## amorphous In-Zn oxide (In:Zn = 1:3), O atom (neighbours Zn at 1.99 Å (which has 4 O), In at 2.06 Å (4 O), In at 2.18 Å (5 O), In at 2.44 Å (5 O); 2.7 Å from the defect) at an O vacancy (charge 0; the missing O was bonded to 2 In and 1 Zn; nearest metals Zn at 1.6 Å, In at 1.9 Å, In at 2.3 Å, Zn at 2.7 Å and Zn at 3.1 Å)
HSE06 ΔSCF on r2SCAN geometries results
remark: not checked against measurements; a learned potential made the glass; it may ionize in a larger cell
O 1s chemical shift in binding energy, referenced to the average of all O sites in the defect-free film: -0.19 eV

## Rh (Fm-3m, No. 225), N bound to a monovacancy, vacancy creation plus N insertion from a N₂ gas reservoir, N–Rh coordination number 5
RPBE on rescaled r2SCAN geometries results
remark: not checked against measurements
dissolution energy neglecting zero-point vibrations: 2.84 eV
heat of solution with the ZPE correction calculated in r2SCAN: 2.86 eV

## amorphous Ga-Zn oxide (Ga:Zn = 1:5), Ga atom (neighbours O at 1.83, 1.83, 1.99 and 2.21 Å; H at 1.60 Å; nearest metal Zn at 2.91 Å; 1.6 Å from the defect) at an O vacancy holding one H (charge -1; as H on metal; the missing O was bonded to 2 Ga and 1 Zn; nearest metals Ga at 1.7 Å, Zn at 1.8 Å, Ga at 2.5 Å, Zn at 3.1 Å and Zn at 3.3 Å)
LAK on r2SCAN geometries results
remark: such values missed their lab check; a learned potential made the glass; metals trap two of the electrons, and in HSE06 such forms are almost never as stable as charge +1
quadrupole interaction constant C_Q of the ⁷¹Ga nucleus: 22.6 MHz
EFG tensor asymmetry: 0.22

## single Ir adatom on Ir(111) with 25% of the surface-layer atoms replaced by Ge
RPBE results
remark: the same calculation in r2SCAN+rVV10 missed its lab check on metal adatoms; the adatom is metastable, as it's lower once it enters or rearranges the surface; the adatom is partly embedded, or the surface buckles under it; the added element's arrangement is assumed
E_ads (vs. isolated atom, negative = bound): -4.840 eV

## formation of the HfH₂⁺/H⁻ ion pair in electron collisions with free HfH₃ molecules
CCSD(T)//ωB97X-D3(BJ) results
remark: not checked against measurements
thermochemical reaction threshold ΔE(0 K): 9.48 eV

## amorphous In-Zn oxide (In:Zn = 2:1), In atom (bonded to 4 O and 1 H; to 5 O without the defect; 1.82 Å from the defect) at interstitial H (charge -1; as H on metal; nearest metals Zn at 1.7 Å, In at 1.8 Å, Zn at 3.0 Å, In at 3.2 Å and In at 3.3 Å)
LAK on r2SCAN geometries results
remark: such values missed their lab check, which had only other elements; a learned potential made the glass; usually not the lowest form at this charge
¹¹⁵In NMR quadrupolar coupling parameter C_Q: 178 MHz

## o-Hf₀.₇₅Zr₀.₂₅O₂ (Pca2₁, polar) with 1.56% of O sites vacant and uncompensated, fully relaxed (zero stress), one Hf₂₄Zr₈O₆₃ SQS realization, single ferroelectric domain, Voigt axes 1 ∥ long lattice vector and 3 ∥ P counted from fluorite
hybrid DFT (HSE06) results
remark: not checked against measurements
elastic modulus C11: 373 GPa
elastic modulus C22: 411 GPa
elastic modulus C33: 396 GPa
elastic modulus C23: 130 GPa
elastic modulus C13: 106 GPa
elastic modulus C12: 143 GPa

## an extra Rh atom in hydrogenated amorphous silicon nitride (SiN:H) with 20% H, charge +2, Fermi level at mid-gap, mean over cells' lowest sites
r2SCAN+rVV10 on r2SCAN geometries results
remark: not checked against measurements; the glass is a bond-switching model; the glass settled further in some cells; the guest binds to a flaw of the glass in some cells
E_sol (ref. bulk Rh): 3.75 eV
solution energy with a gas-phase Rh atom as reference: -2.04 eV

## C on S's site beside a vacancy of S in the same plane in free-standing monolayer 2H-WS2
hybrid DFT (HSE06) results
remark: not checked against measurements
formation energy when neutral (from graphite and α-S): 7.07 eV

## wurtzite Al₀.₆₇Sc₀.₃₃N(0001) film sandwiched between two Pt(111) electrodes under short-circuit boundary conditions, 8 cation planes thick, ordered alloy with zigzag chains of the rarer cation, fcc Pt strained to fit the film, abrupt single-domain model, with 1/3 N added for each outermost cation at its top interface
TASK on r2SCAN+rVV10 geometries results
remark: not checked against measurements
up-minus-down polarization difference in n-type SBH, averaged over both electrodes: -0.23 eV

## dissociative electron attachment to gas-phase HfF yielding F⁻ and Hf
CCSD(T)//ωB97X-D3(BJ) results
remark: not checked against measurements; an atom's spin-orbit lowering may be too small
thermochemical reaction threshold ΔE(0 K): 3.59 eV

## gas-phase reaction InMe2Cl → InMe2 + Cl
PBE0-D3(BJ) results
remark: not checked against measurements
BDE_298: 417.7 kJ mol⁻¹
reaction entropy at a temperature of 298 K and a pressure of 1 bar: 134 J/(mol K)

## C in place of one Mo atom 3.0 Å below the Mo(100) surface, C relaxes off the site
BEEF-vdW on rescaled rev-vdW-DF2 geometries results
remark: the same calculation in rev-vdW-DF2 missed its lab check on pure metals
reaction energy for C substitution on the Mo site, consuming CH₄(g) and producing 2 H₂(g) and Mo(s): 3.67 eV
segregation energy relative to the equivalent site 4.6 Å below the surface (negative if this site is favored): -0.20 eV

## Ni2ZrSn (Fm-3m), r2SCAN structure
r2SCAN with spin–orbit coupling results
specific Sharvin conductance, (001) plane: 0.526 ×10¹⁵ S/m²
specific Sharvin conductance, (110) plane: 0.540 ×10¹⁵ S/m²
specific Sharvin conductance, (111) plane: 0.563 ×10¹⁵ S/m²

## β-Si3N4(0001) with 6.0 NH2 and 6.0 NH per nm², then modified (added HCl: 2.7 per nm²), recoil ejection of NH4 from the surface, kick along the outward normal to the group NH4 as a whole, which has no covalent bonds to the surface and whose N lies 1.01 Å below the highest atom, 1.50 nm² cell at 0 K
r2SCAN+rVV10 on r2SCAN geometries results
remark: not checked against measurements; it's an ion on the surface but leaves neutral, so this includes moving an electron
unrelaxed binding energy of NH₄ (cost of removal as a neutral unit, all atoms fixed): 5.82 eV

## Ga-Zn-O in the amorphous phase (Ga:Zn at. ratio 1:2), Zn atom (with a share of the trapped electrons; neighbours O at 2.01, 2.04 and 2.08 Å; nearest metal Zn at 2.50 Å; 1.87 Å from the defect) at an O vacancy holding one H (charge -1; as H on metal; the missing O was bonded to 4 Zn; nearest metals Zn at 1.6 Å, Zn at 1.8 Å, Zn at 1.9 Å, Zn at 2.1 Å and Zn at 2.9 Å)
DFT (r2SCAN) results
remark: a learned potential made the glass; it may ionize in a larger cell; metals trap two of the electrons, and in HSE06 such forms are almost never as stable as charge +1
defect-induced increase in the s-electron population of the atom's sphere: 0.08

## hydroxylated α-Al₂O₃ (0001) facet with bridge-bonded OH at a surface concentration of 15.3/nm², surface O atom (bonded to H and 2 Al, and to Ga of the adsorbate; donating an H bond to O; 0.2 Å above the adsorbate-free surface's top heavy atom) beside the adsorbed product of the step O-H* + GaEt3 → O-GaEt2* + C2H6, surface concentration Γ = 0.73 nm⁻²
r2SCAN ΔSCF on r2SCAN+rVV10 geometries results
remark: its lab check passed, but had no case like this; the product may have lower forms
binding energy Eb of the oxygen 1s level with respect to the vacuum level of the surface without adsorbates (calibrated to one measured line): 536.14 eV
ΔEB(O 1s) relative to the substrate line: 1.90 eV
initial-state component of the O 1s binding energy shift with respect to the substrate line: 1.51 eV
core-hole screening contribution to the O 1s BE shift relative to the substrate signal: 0.39 eV

## Cl substituting for Al at the metastable form of the coincidence interface of Al-terminated θ-CuAl2(001) with Ta-terminated WC-type TaN(0001), on the most strongly compressed Al site, 1.08 nm²/solute, 3:15 matched surface cells, rotated 15°, TaN strained by 0.1%/-3.7%
DFT (r2SCAN) results
remark: not checked against measurements; an idealized interface, with no sites tried inside the TaN; the clean interface may be only metastable
segregation energy from substitutional solution in the CuAl₂ bulk (negative when the solute is bound): -0.16 eV

## NbC (Fm-3m), Co migration by the vacancy mechanism, on Nb's site, paired with a vacancy of Nb
RPBE on r2SCAN geometries results
remark: not checked against measurements; the ideal crystal is unstable in this method
Eb(solute–vacancy), with Eb > 0 for attraction: 0.00 eV

## hcp Ru (P63/mmc), Co on Ru's site next to a vacancy of Ru, in the lowest form on its migration path
DFT (PBEsol) results
m_loc (solute): 0.0 μB
defect-induced change in total magnetic moment: 0.0 μB

## OH-covered Cu₂O(100) (5.6 bridging OH per nm²), a model for native Cu oxide, reaction C6H6N* + H* → aniline at a full inhibitor layer of aniline (bound by aniline + OH* → C6H6N* + H2O; 4.2 per nm²), simulation cell cross-section 1.43 nm²
optB88-vdW//r2SCAN+rVV10 results
remark: r2SCAN+rVV10 missed its lab check on layers' densities and losses; a higher saddle may lie on the way
ΔE‡: 1.39 eV

## β-ZrF₄(-111) surface, reaction Zr(HCOO)2* + 2 F* → Zr vacancy + ZrF2(HCOO)2(g) at a top Zr atom (originally bonded to 6 F), 1.80 nm^2 surface supercell
HSE06-D3(BJ)//r2SCAN+rVV10 results
remark: not checked against measurements
energy required for desorption of the etch product: 2.64 eV

## amorphous 1:1:2 indium-gallium-zinc oxide, O atom (neighbours Zn at 1.98 Å (which has 3 O), In at 2.08 Å (6 O), In at 2.16 Å (6 O); 3.37 Å from the defect) at an O vacancy (charge 0; the missing O was bonded to 1 In and 2 Zn; nearest metals In at 1.8 Å, Zn at 1.8 Å, Zn at 2.2 Å, Zn at 2.8 Å and In at 3.4 Å), 1 eV broadening, energies calibrated against the measured ZnO peak
r2SCAN with a full core hole results
remark: such values missed their lab check; a learned potential made the glass
leading-edge position of the O K-edge XAS at σ_abs = 0.25 Mb: 530.80 eV
centre of gravity of the oxygen K-edge X-ray absorption spectrum over 528–548 eV: 538.20 eV
O K-edge XANES peak energy (peak 1 of 3): 532.9 eV
O K-edge absorption peak energy (2nd of 3 peaks): 537.0 eV
O K-edge XAS peak energy E_peak (3rd of 3): 539.7 eV

## tetragonal (P42/nmc) phase of Hf₀.₅Zr₀.₅O₂ doped with Al on 6.25% of cation sites, with 1.56% of the O sites vacant for charge compensation, on a (111) polar-phase template at -2% epitaxial strain, in its own energetically favored orientation, one Hf₁₅Zr₁₅Al₂O₆₃ quasirandom configuration
DFT (LDA) results
remark: not checked against measurements; the tetragonal cell is distorted, and is tetragonal only on average
shortest pseudocubic lattice parameter: 5.019 Å
pseudocubic lattice parameter bpc, with apc ≤ bpc ≤ cpc: 5.035 Å
longest edge of the pseudocubic cell: 5.121 Å

## GaInZnO₄ (R3m, No. 160), Y substitutional on Ga, ordered model, charge q = 0
DFT (r2SCAN) results
d_Y–O (3 nearest O): 2.13 Å
force constant k of the Y–O stretch (3 nearest O atoms): 10.3 eV/Å²
4th shortest Y–O interatomic distance: 2.18 Å
spring constant along the line from yttrium to the 4th closest oxygen atom: 6.8 eV/Å²
5th shortest Y–O interatomic distance: 2.20 Å
spring constant along the line from yttrium to the 5th closest oxygen atom: 6.4 eV/Å²

## mono-F-terminated Si(111), one F per top-layer Si, etch step (*Si)3Si• + NF3(g) → (*Si)3SiF + NF2(g) (the dangling bond taking F from NF3), 1.15 nm^2 surface supercell
HSE06-D3(BJ)//r2SCAN+rVV10 with a ωB97M-V cluster correction results
remark: not checked against measurements
ΔE_ads before reaction (negative if bound): -0.13 eV
overall reaction energy, separated reactants to separated products: -3.22 eV
final-state energy before desorption, relative to the separated reactants: -3.31 eV
desorption energy of the volatile product: 0.09 eV

## zinc blende ZnO with Mg on 4.17% of the cation sites, stress-free, one quasi-random Zn46Mg2O48 cell
r2SCAN+rVV10 results
remark: not checked against measurements
cell parameter a: 4.539 Å

## Nb (Im-3m, No. 229), fully relaxed (123)[11-1] shear deformation
DFT (r2SCAN) results
remark: the structure may change to another form before the highest stress
ε⊥ (normal to the slip plane) at shear strain γ = 1.92%: 0.1 %
ε⊥ (normal to the slip plane) at shear strain γ = 2.4%: 0.0 %
ε⊥ (normal to the slip plane) at shear strain γ = 3.5%: 0.3 %
ε⊥ (normal to the slip plane) at shear strain γ = 7%: 1.7 %
ε⊥ (normal to the slip plane) at shear strain γ = 10.5%: 3.1 %
ε⊥ (normal to the slip plane) at shear strain γ = 14%: 3.9 %

## missing N atom near the interface of a Si₃N₄ film on Si(111), 3-coordinated site (all Si) in amorphous Si₃N₄, 3.6 Å away from interface 2
hybrid DFT (HSE06) results
remark: one site in one model; one charge is only metastable; the glass itself may hold the carrier; includes a wider rearrangement of the stack; its rebonding leaves an atom further out short of a bond; not converged with the cell's size; this method missed its lab check; includes rebonding
total mass-weighted displacement, +3/+1: 14.0 amu^½ Å

## α-AlF3(01-12) at its sixfold site, ligand transfer F* + GeCl4 → Cl* + GeFCl3, which hands Cl to a top Al atom (originally bonded to 6 F), 1.92 nm² cell
RPBE//r2SCAN+rVV10 results
remark: r2SCAN+rVV10 missed its lab check on barriers; a lower path may exist; the barrier may be largely the molecule's release from another site; the saddle may be that of another motion
activation energy Ea, referenced to the adsorbed state: 0.74 eV
relative energy of the transition state, with the separated reactants as zero: 1.07 eV
energy barrier of the back reaction from the adsorbed products: 0.73 eV
effective activation energy Ea,eff (largest uphill climb from any state to a later one, desorption included): 1.07 eV

## α-cristobalite SiO₂(101) surface with 4.9 single silanol groups per nm², N atom (in C16H41N4Nb; bonded to C and Nb) of reacted Nb(NtBu)(NEt2)3 (turned into C16H41N4Nb (with H2 from the slab, on O)), surface concentration Γ = 0.61 nm⁻²
r2SCAN ΔSCF on r2SCAN+rVV10 geometries results
remark: not checked against measurements; other products may be lower
core-level N 1s binding-energy shift (relative to N bonded to C and Nb in gaseous Nb(NtBu)(NEt2)3): 1.45 eV
initial-state part of the N 1s shift (relative to N bonded to C and Nb in gaseous Nb(NtBu)(NEt2)3): 1.91 eV
final-state (screening) part of the N 1s shift (relative to N bonded to C and Nb in gaseous Nb(NtBu)(NEt2)3): -0.46 eV

## the gas-phase reaction Bi(CF3)3 → Bi(CF3)2 + CF3
ωB97M-V//PBE0-D3(BJ) results
remark: not checked against measurements
BDE_298: 198.8 kJ mol⁻¹
Gibbs energy change on reaction at 298 K and 1 bar: 144 kJ mol⁻¹
Gibbs energy change on reaction at 500 K and 1 bar: 104 kJ mol⁻¹
Gibbs energy change on reaction at 700 K and 1 bar: 65 kJ mol⁻¹